DFT results

Formula	Space group	Case	Method	Remark	Calculated band gap [eV]	measured
TiPtSe2Te2	Cm	-	HSE06 hybrid DFT	-	0.00	-
KCuH3	No. 194	-	HSE06 hybrid DFT	doubtful: the run may have ended in a false, metastable or unconverged electronic or spin state	0.00	-
VRe2	Fd-3m	-	r2SCAN meta-GGA	-	0.00	-
CoCuO4	I41md	on the lattice of IrCuO4	r2SCAN meta-GGA	-	0.00	-
Ta3Ru4Zn	No. 166	-	HSE06 hybrid DFT	-	0.00	-
MnPd2In	No. 225	+1% equibiaxial strain in (001)	HISS	-	0.00	-
TaWMo2C4	P3m1	+1% biaxial strain in the (0001) plane	DFT-LDA	-	0.00	-
CdGe2ZnO4	No. 65	-	DFT-LDA	-	0.00	-
Hg3MgTe4	R3m	-	DFT (PBEsol)	-	0.00	-
KVS2O8	No. 12	-	PBEsol+DMFT	-	1.65	-
alpha-bismuth oxide	No. 14	+1.5% equibiaxial strain in (001)	HSE06 hybrid DFT	-	3.33	unstrained Bi2O3 (α, monoclinic, P21/c): band gap 2.85 eV
HfTa2W8	No. 12	-	DFT-LDA	-	0.00	-